First-principles data

According to r²SCAN, the (1 0 0) surface plane of intermetallic BaMn<sub>2</sub>Bi<sub>2</sub> (space group I4/mmm) (9.1 Å thick film) (remark: not the ground state; doubtful: it includes the strain energy of another functional's geometry) has a surface energy of 0.69 J/m2. According to r²SCAN, AgS<sub>2</sub>Sb (space group P2/c) has a hole mass (harmonic mean over directions) of 0.471 m_e.